First-principles data

crystal & space group & case & functional & remark & result \\
\hline
epsilon-Ti2N & P42/mnm & - & hybrid DFT (HSE06) & not checked against measurements & areal ballistic conductance for transport normal to the (001) plane 0.823 ×10¹⁵ S/m²; areal ballistic conductance for transport normal to the (100) plane 0.418 ×10¹⁵ S/m²; areal ballistic conductance for transport normal to the (110) plane 0.414 ×10¹⁵ S/m²; areal ballistic conductance for transport normal to the (101) plane 0.744 ×10¹⁵ S/m²; areal ballistic conductance for transport normal to the (111) plane 0.694 ×10¹⁵ S/m²; average Sharvin conductance per unit area over all plane orientations 0.582 ×10¹⁵ S/m² \\
hexagonal BaTiS$_{3}$ & P6$_{3}$/mmc & r2SCAN structure & LAK & its Fermi surface is small, so slight doping could change this greatly; it has a gap, or nearly one, in some functional, so may be no metal & areal ballistic conductance for transport normal to the (0001) plane 0.00759 ×10¹⁵ S/m²; areal ballistic conductance for transport normal to the (10-10) plane 0.00830 ×10¹⁵ S/m²; areal ballistic conductance for transport normal to the (11-20) plane 0.00832 ×10¹⁵ S/m²; areal ballistic conductance for transport normal to the (10-11) plane 0.00769 ×10¹⁵ S/m² \\